Crystal; Symmetry; System; Theory; Remark; Result
TaWSi4 (100); Cmmm, orthorhombic; 9.1 Å thick film; DFT-PBE; -; WF 4.23 eV
CsKMnH6; F-43m, cubic; -; DFT-PBEsol; -; largest local magnetic moment (spin contribution) 3.061 μB
Si2GeO6; C2, monoclinic; neutral F at an interstitial site (F(i)), 36 atoms per supercell, pure elements as reference; DFT-r2SCAN; doubtful: it includes the strain energy of another functional's geometry; formation enthalpy 0.35 eV
CdSiCS (11-20); P3m1, trigonal; 10.0 Å thick film; RPBE+D3; -; calculated E_gap 0.91 eV
PbFCl-type SrFCl; -; -; PBE+D3; -; CBM effective mass 0.57 m₀
pyrite IrTe2 (001); -; 6.5 Å thick film; PET-MAD-S 1.6 (machine-learned potential); -; surface energy per unit area 0.36 J m⁻²
Fe3Ni2 (010); Fmmm, orthorhombic; 3.8 Å thick film; DFT-PBEsol; -; WF 4.82 eV
ScBN2; Pmc2_1, orthorhombic; -; DFT-r2SCAN; -; "hole conductivity effective mass (directional harmonic mean) 0.744 m₀; highest zone-center phonon frequency of the computed cell 1064 cm^-1"
NaHS; -; (100) film, about 11 Å thick (on the ordered crystal's own axes), with Ag for the outermost Na; HSE06@PBE; -; electron affinity χ 3.58 eV
ordered In0.4Ga0.6As (100); C2, monoclinic; 18.5 Å thick film; PBE+D3; doubtful: it includes the strain energy of another functional's geometry; surface energy per unit area 0.88 J m⁻²
ordered ZnS0.5Se0.5 (11-20); R3m, rhombohedral; 5.9 Å thick film; revPBE+D3(BJ); doubtful: it includes the strain energy of another functional's geometry; surface energy per unit area 0.70 J m⁻²
Sn2GeSeTe2 (11-20); P3m1, trigonal; 6.4 Å thick film; DFT-PBEsol; -; calculated minimum direct band gap 0.559 eV